First-principles data

With r²SCAN ΔSCF, we obtain for an O atom (neighbours Ga at 1.79 Å (which has 3 O), In at 2.11 Å (5 O), In at 2.29 Å (5 O); 2.33 Å from the defect) at an O vacancy holding one H (charge +1; as H on metal; the missing O was bonded to 2 In, 1 Ga and 1 Zn; nearest metals Ga at 1.6 Å, Zn at 2.0 Å, In at 2.2 Å, In at 2.6 Å and Zn at 3.3 Å) in a-InGaZnO4 obtained at a quenching rate of 3 K ps⁻¹ (remark: not checked against measurements; a learned potential made the glass; without the cell's charged background, about 0.2 eV higher per unit of positive charge) an E_B(O 1s) − ⟨E_B(O 1s, defect-free film)⟩ of -0.05 eV.